Simulation summary

compound & case & functional & remark & nuclear quadrupole coupling constant C_Q of ¹⁷O [MHz] & quadrupolar asymmetry \\
\hline
amorphous 2:1:2 indium-gallium-zinc oxide & O atom (bonded to 2 In and 1 Zn; 3.53 Å from the defect) at interstitial H (charge -1; as a hydroxyl; nearest metals Zn at 2.6 Å, In at 2.7 Å, In at 2.7 Å, In at 2.8 Å and Zn at 3.0 Å) & r²SCAN & such values missed their lab check; a learned potential made the glass; metals trap two of the electrons, and in HSE06 such forms are almost never as stable as charge +1; includes a lasting rearrangement of the glass; the sign means little, as η is near 1 & -5.10 & 0.96 \\